Task: estimate the r2SCAN+rVV10 result for NbRbOCl4 in C2, monoclinic.
Answer: average Rb Bader charge 0.87 e, average Nb Bader charge 2.59 e, average O Bader charge -1.03 e and average Cl Bader charge -0.61 e

Q: What does DFT-r2SCAN give for TiMo5Ge2 in P-4m2 (remark: metallic, and in good metals electrons carry most of the heat)?
A: The Wiedemann–Franz electronic thermal conductivity at 300 K is 27 W/m-K, the Pugh's ratio B/G is 1.84, the longitudinal speed of sound is 6.58 km s⁻¹, the transverse wave speed cT is 3.69 km s⁻¹, the average sound velocity is 4.11 km s⁻¹, the Debye characteristic temperature is 496 K and the minimal lattice thermal conductivity (k_min) is 1.3 W/m-K.

Q: What does r2SCAN+rVV10 give for La3InSb in Fmmm?
A: The per-atom electron population of the occupied In(5p) states is 2.2, the occupied In 5p band centre relative to EF is -1.45 eV, the per-atom electron population of the occupied Sb(5s) states is 1.4, the occupied Sb 5s band centre relative to EF is -9.45 eV, the per-atom electron population of the occupied Sb(5p) states is 3.5 and the occupied Sb 5p band centre relative to EF is -2.75 eV.

Task: estimate the DFT-r2SCAN result for TlSi3BO8 in P-1, triclinic.
Answer: CBM effective mass 2.10 m0

Q: What does r2SCAN+rVV10 shifted to the HSE06 gap give for potassium lithium yttrium selenide (KLiY2Se4) in Cmcm, orthorhombic?
A: The theoretical absorption onset relative to the band gap is 0.47 eV, the optical absorption edge at 10 μm⁻¹ (direct transitions only) is 3.49 eV, the optical absorption coefficient for vertical transitions at a wavelength of 589 nm is 0.00 per μm and the ideal solar cell efficiency for a 0.5 μm thick absorber with direct absorption only is 6.6 %.

Task: estimate the DFT-r2SCAN result for KAg2ZnF5 in Immm.
Answer: cell volume per atom 14.7 Å^3/atom

Task: estimate the DFT-r2SCAN result for hafnium niobium cobalt silicide (HfNbCoSi2) in C2/m, monoclinic.
Answer: ΔEf -0.76 eV/atom

Q: What does r2SCAN+rVV10 give for indium telluride (In3Te) in Imma, orthorhombic?
A: The hyperbolic bandwidth is 0.00 eV and the interband ε2 averaged over 800–2500 nm is 39.

Task: estimate the DFT-r2SCAN result for the Sr-In-Al compound Sr6InAl in I4/mmm, tetragonal.
Answer: average Sr Bader charge 0.66 e, average In Bader charge -2.00 e and average Al Bader charge -1.96 e

Task: estimate the DFT-r2SCAN result for Sc2Mg2Ag2AuTl in P-4m2.
Answer: abs. cross section per particle volume (small sphere in water, 400–700 nm) 20 μm²/μm³ and abs. cross section per particle volume (small sphere in water, 700–1350 nm) 6.1 μm²/μm³

Q: What does r2SCAN+U give for europium zinc nickel oxide (Eu2ZnNiO6) in P21/c, monoclinic?
A: The magnetic polarization J is 1.27 T.

Task: estimate the DFT-r2SCAN result for the Y-Cu-Au compound YCuAu in P-6m2, hexagonal.
Answer: shortest Cu–Au distance 2.55 Å and shortest Y–Au distance 3.11 Å